{"compound": "zinc-blende GaP", "space_group": "F-43m", "system": "O on P's site next to interstitial H, charge +1, spin 1/2, about Cs symmetry, nucleus: O with 1 H at 0.99 Å and 2 Ga at 2.03 to 2.04 Å, part of the defect, 3.17 Å from the atom with the most spin", "method": "r²SCAN on HSE06 geometries", "remark": "this charge is never the stable one; in a test radical the isotropic part was over 25% off the all-electron value", "isotropic ¹⁷O hyperfine coupling a [MHz]": -120, "axial ¹⁷O hyperfine coupling b (A∥ = a + 2b) [MHz]": -11.7}